Simulation summary

formula, symmetry, functional, result
Ca₂Ni₃Rh, R3̄m, r2SCAN, resistivity times mean free path along worst axis 18.6 ×10⁻¹⁶ Ω m²; spin polarisation of current -16 %
LiZnF3, R3c, r2SCAN, nearest neighbours (Li–F) 1.93 Å; nearest neighbours (Zn–F) 1.99 Å